First-principles data

With LAK + Landauer transport, we obtain for N in the asymmetric (10 -6 -4 1)/(8 -6 -2 -9) boundary of a 70°-misoriented hcp Ru bicrystal (most stable arrangement found, 7.94 solute atoms per nm²) (remark: the same calculation in r2SCAN missed its lab check on pure metals' clean boundaries; the solute changed the boundary's structure; a lower structure may exist) a change in specific resistance relative to the clean grain boundary of 0.108 fΩ m², a resistance-area product of 0.873 fΩ m², a mean reflection coefficient for electrons arriving from the (10 -6 -4 1) grain of 55.3 %, a mean reflection coefficient for electrons arriving from the (8 -6 -2 -9) grain of 60.7 % and a Landauer G/A of 0.6639 ×10¹⁵ S/m². With PBEsol + Landauer transport, we obtain for the Si-doped Σ7 (321)[-111] symmetric tilt grain boundary of bcc Mo (substitutional (Mo replaced), solute loading 2.69 atoms per nm²) (remark: the same calculation in r2SCAN missed its lab check on pure metals' clean boundaries; the solute changed the boundary's structure; may not be converged) a change in specific resistance relative to the clean grain boundary of 0.29 fΩ m², a resistance-area product of 1.03 fΩ m², a ⟨R⟩, average electron reflection probability of 55.9 % and a Landauer G/A of 0.5436 ×10¹⁵ S/m².